Within optB88-vdW//rev-vdW-DF2, the CCCHCCF* → CCCHCC* + F* step on a θ-CuAl<sub>2</sub>(101) slab with mixed Al/Cu termination (remark: not checked against measurements) is found to have a ΔE<sub>rxn</sub> (species adsorbed separately) of -1.81 eV. CH<sub>2</sub>CHCH(CH<sub>2</sub>)O* dissociation to CH<sub>2</sub>CCH(CH<sub>2</sub>)O* + H* at the (100) surface of iridium was studied in optB88-vdW//rev-vdW-DF2 (remark: not checked against measurements), where its ΔE<sub>rxn</sub> (species adsorbed separately) equals -0.01 eV. the reaction ZrBr* + H* → Zr* + HBr* on Si-terminated ZrSi2(021) (axes c < a < b) was studied in r²SCAN+rVV10//rev-vdW-DF2 (remark: this method puts whole depositions too far uphill), where its ΔE<sub>rxn</sub> (species adsorbed separately) equals 2.84 eV. The reaction Ga-O + HF → Ga-F + H-O of one molecule with one Ga-O bond in non-crystalline Ga<sub>2</sub>O<sub>3</sub> (3 typical bonds, averaged) was studied in PBE0-D3(BJ) on r²SCAN+rVV10 geometries (remark: the same calculation in r2SCAN+rVV10 missed its lab check on reaction energies; a learned potential made the glass; the search is unsure in glasses with a metal; many such bonds gave no path; at some sites the attacked bond doesn't fully break; at some sites it includes a lasting rearrangement of the glass), where its energy of reaction from the separated gas molecule and glass, negative when energetically favored equals -0.21 eV. The reaction Sn-O + NH3 → Sn-NH2 + H-O of one molecule with one Sn-O bond in non-crystalline ZnSnO<sub>3</sub> (lowest located in a site search for this bond type) was studied in r²SCAN+rVV10 (remark: this method missed its lab check on reaction energies; a learned potential made the glass; the search is unsure in glasses with a metal; may be too high, as the bonds picked for it gave no value; the attacked bond doesn't fully break; includes a lasting rearrangement of the glass), where its energy of reaction from the separated gas molecule and glass, negative when energetically favored equals 0.34 eV. Within r²SCAN+rVV10//rev-vdW-DF2, CH<sub>2</sub>C_ads → CHC_ads + H_ads on aluminum-terminated Ni<sub>2</sub>Al<sub>3</sub>(10-11) (remark: not checked against measurements) is found to have a ΔE<sub>rxn</sub> (species adsorbed separately) of 0.63 eV. the reaction ZrF3* → ZrF2* + F* on Al-terminated D023-ZrAl3(110) was studied in RPBE//rev-vdW-DF2 (remark: this method puts whole depositions too far uphill), where its ΔE<sub>rxn</sub> (species adsorbed separately) equals -0.06 eV. Within rev-vdW-DF2, the reaction SiCl2I2* → SiCl2I* + I* on Ni/Si-terminated NiSi(010) (axes b < a < c) (remark: not checked against measurements) is found to have a ΔE<sub>rxn</sub> (species adsorbed separately) of -1.47 eV. Within RPBE//rev-vdW-DF2, HI* → H* + I* on CO-precovered Rh(111) (9.9 CO/nm²) (1.01 nm² of surface per periodic cell) (remark: not checked against measurements; the layer rearranges into a higher form than its reference, and a lower one may exist) is found to have a ΔE<sub>rxn</sub> (species adsorbed separately) of -1.17 eV. Within RPBE//rev-vdW-DF2, H<sub>2</sub>* → 2 H* on Si-terminated Mo<sub>3</sub>Si(110) at 8.9 Si nm⁻² precoverage (1.35 nm² of surface per periodic cell) (remark: not checked against measurements) is found to have a ΔE<sub>rxn</sub> (species adsorbed separately) of -0.70 eV. Within optB88-vdW//rev-vdW-DF2, the surface dissociation step Ti(CH<sub>3</sub>)Cl<sub>2</sub>* + * → Ti(CH<sub>3</sub>)Cl* + Cl* on N/Ti-terminated TiN(100) (remark: this method puts whole depositions too far uphill) is found to have a ΔE<sub>rxn</sub> (species adsorbed separately) of 0.64 eV. Within r²SCAN+rVV10//rev-vdW-DF2, the surface reaction CHCHCHCHC* + O* ⟶ CCHCHCHC* + OH* on the Pt(111) slab (remark: not checked against measurements) is found to have a ΔE<sub>rxn</sub> (species adsorbed separately) of 0.04 eV. Within optB88-vdW//rev-vdW-DF2, the reaction Al(CH3)* → Al* + CH3* on Al/Rh-terminated RhAl(110) precovered with 5.9 P per nm² (1.01 nm² of surface per periodic cell) (remark: this method puts whole depositions too far uphill; the surface itself rearranges) is found to have a ΔE<sub>rxn</sub> (species adsorbed separately) of 0.17 eV. Within r²SCAN+rVV10//rev-vdW-DF2, the reaction HfCp2(NH)Cl* → HfCp2(NH)* + Cl* on Hf/N-terminated HfN(100) (remark: this method puts whole depositions too far uphill; an adsorbate's ring lies on the surface, and has nearly left its metal) is found to have a ΔE<sub>rxn</sub> (species adsorbed separately) of -0.60 eV. Within r²SCAN+rVV10//rev-vdW-DF2, the reaction cyclo[CH(SiH3)CHCHCHCH]* → cyclo[CH(SiH2)CHCHCHCH]* + H* on Mo/Si-terminated tetragonal MoSi2(110) (remark: not checked against measurements) is found to have a ΔE<sub>rxn</sub> (species adsorbed separately) of -0.06 eV. SiHCl<sub>3</sub>* → SiCl<sub>3</sub>* + H* on the Ni-terminated (100) surface of δ-Ni<sub>2</sub>Si (b < a < c setting) with 2.9 PF<sub>3</sub>/nm² preadsorbed (1.05 nm² of surface per periodic cell) was studied in RPBE//rev-vdW-DF2 (remark: not checked against measurements; the layer rearranges into a higher form than its reference, and a lower one may exist; an adsorbed state may be short-lived; it may split as it lands), where its ΔE<sub>rxn</sub> (species adsorbed separately) equals -0.31 eV.